Calculated properties

- TiB2 in P6/mmm, Al on B's site: optB86b-vdW on r²SCAN geometries (remark: not checked against measurements; may not be converged with the cell's size) heat of solution of aluminum (references: bulk Al and bulk B) 4.57 eV
- NiSi in Pnma, interstitial Al: RPBE on r²SCAN geometries (remark: not checked against measurements; it pushes an atom of Ni off its site) Al defect formation energy (reference: elemental bulk Al) 2.06 eV
- cubic ruthenium monoaluminide in Pm-3m, silicon atom occupying an aluminum lattice site: optB86b-vdW on r²SCAN geometries (remark: not checked against measurements) heat of solution of silicon (references: bulk Si and bulk Al) -0.37 eV
- Al3Sc in Pm-3m, Cl trapped at a vacancy of Al, Cl next to 8 Al and 4 Sc, including the vacancy's formation, Cl taken from HCl with release of H2, removed Al referred to the pure element: RPBE on rescaled r²SCAN geometries (remark: not checked against measurements) solution energy E_sol excluding zero-point energy 2.47 eV, impurity solution energy after r2SCAN zero-point correction 2.44 eV
- magnesium interstitial in amorphous Ta4N5, relaxed from the largest voids, mean over sites: PBEsol on r²SCAN geometries (remark: not checked against measurements; a learned potential made the glass; the glass settled further at some sites) formation energy in the Mg-rich limit (bulk Mg reference) -0.56 eV
- amorphous Si3N4, one Ar atom, at one cell's lowest site, centred 2.55 Å from the nearest atom of the undisturbed glass, closest contact Ar to N 2.68 Å: r²SCAN on r²SCAN+rVV10 geometries (remark: not checked against measurements; a learned potential made the glass) solution energy E_sol (gas-phase reference, negative = bound) 1.45 eV
- Pd in Fm-3m, S trapped at a vacancy, S next to 8 Pd, including the vacancy's formation, S taken from H2S with release of H2: PBEsol on rescaled r²SCAN geometries (remark: not checked against measurements; run without spin, though r2SCAN would give the crystal moments) solution energy E_sol excluding zero-point energy 0.11 eV, impurity solution energy after r2SCAN zero-point correction 0.01 eV
- extra Al atom in methyl-doped organosilicate glass (SiCOH) at one CH3 to three Si, charge 0, mean over cells' lowest sites: HSE06 on r²SCAN geometries (remark: not checked against measurements; the glass is a bond-switching model) solution energy with a gas-phase Al atom as reference -1.26 eV
- cubic hafnium(III) nitride in Fm-3m, ruthenium atom occupying a hafnium lattice site: RPBE on r²SCAN geometries (remark: not checked against measurements) heat of solution of ruthenium (references: bulk Ru and bulk Hf) 3.84 eV
- ruthenium interstitial in amorphous Nb2O5, charge +3, Fermi level at mid-gap, mean over cells' lowest sites: r²SCAN+rVV10 on r²SCAN geometries (remark: not checked against measurements; a learned potential made the glass; the glass settled further in some cells) formation energy in the Ru-rich limit (bulk Ru reference) -0.37 eV, solution energy with a gas-phase Ru atom as reference -7.04 eV
- fluorinated silica glass (SiOF) at 7 at.% F (simulated as Si36F8O68), one Ar atom, at one cell's lowest site, centred 3.15 Å from the nearest atom of the undisturbed glass, closest contact Ar to F 3.17 Å: r²SCAN+rVV10 (remark: not checked against measurements; the glass is a bond-switching model) solution energy E_sol (gas-phase reference, negative = bound) -0.29 eV, zero-point vibrational energy (ZPVE) correction to the solution energy 0.01 eV
- tetragonal moly disilicide in I4/mmm, germanium atom occupying a silicon lattice site: RPBE on r²SCAN geometries (remark: not checked against measurements; may not be converged with the cell's size) heat of solution of germanium (references: bulk Ge and bulk Si) 0.70 eV
- amorphous Si-O-C network in which 9% of the atoms are C and none are H (model stoichiometry Si42C10O64), one Xe atom, at one cell's lowest site, centred 3.45 Å from the nearest atom of the undisturbed glass, closest contact Xe to O 3.46 Å: r²SCAN+rVV10 (remark: not checked against measurements; the glass is a bond-switching model) solution energy E_sol (gas-phase reference, negative = bound) -0.42 eV, zero-point vibrational energy (ZPVE) correction to the solution energy 0.01 eV
- interstitial Cu in a-C:H (36 at.% H), charge +1, Fermi level at mid-gap, mean over cells' lowest sites: r²SCAN+rVV10 on r²SCAN geometries (remark: not checked against measurements; the glass is a bond-switching model; the glass settled further in some cells) formation energy in the Cu-rich limit (bulk Cu reference) 2.09 eV, solution energy with a gas-phase Cu atom as reference -2.05 eV
- GeS2 in non-crystalline form, one H2 molecule, at one cell's lowest site, centred 3.36 Å from the nearest atom of the undisturbed glass, closest contact H to S 3.13 Å: rev-vdW-DF2 on r²SCAN+rVV10 geometries (remark: not checked against measurements; a learned potential made the glass) solution energy E_sol (gas-phase reference, negative = bound) -0.12 eV
- amorphous AlN, one H2 molecule, at one cell's lowest site, centred 2.36 Å from the nearest atom of the undisturbed glass, closest contact H to N 2.20 Å: r²SCAN+rVV10 (remark: not checked against measurements; a learned potential made the glass; for the intact gas, which may also react with the glass) solution energy E_sol (gas-phase reference, negative = bound) 0.63 eV, zero-point vibrational energy (ZPVE) correction to the solution energy 0.17 eV